Calculated properties

- CHOH(ads) → COH(ads) + H(ads) on the Rh(100) surface: rev-vdW-DF2 (remark: this method missed its lab check) barrier height from the adsorbed reactant to the transition state 0.23 eV